| Formula | Space group | Functional | Median optical transition energy E_med [eV] |
|---|---|---|---|
| Sc2CrO6 | I-42m | evGW0@PBEsol | 8.799 |
| K2Ag2TiS4 | P1 | r2SCAN+rVV10 | 4.787 |